Computed values

Crystal & Symmetry & System & Functional & Remark & Result \\
\hline
Pt2Si & No. 139 & N interstitial & PBEsol & not checked against measurements & formation energy relative to that of N's most stable site (extreme Pt-rich limit, where a native defect costs no energy) 0.19 eV \\
Al3V & No. 139 & missing vanadium atom complexed with a N interstitial, D0₂₂ phase & r2SCAN & not checked against measurements & formation energy relative to that of N's most stable site (extreme Al-rich limit, where a native defect costs no energy) 0.00 eV; formation energy relative to that of N's most stable site (extreme V-rich limit, where a native defect costs no energy) 1.59 eV; formation energy relative to that of N's most stable site (chemical potentials midway between their two extremes) 0.39 eV \\
Rh2Si & No. 62 & off-center N on the Rh site, Rh site, Wyckoff 4c, nearest neighbor Si, dNN = 2.39 Å & r2SCAN & not checked against measurements & formation energy relative to that of N's most stable site (extreme Si-rich limit, where a native defect costs no energy) 0.54 eV; formation energy relative to that of N's most stable site (chemical potentials midway between their two extremes) 0.54 eV \\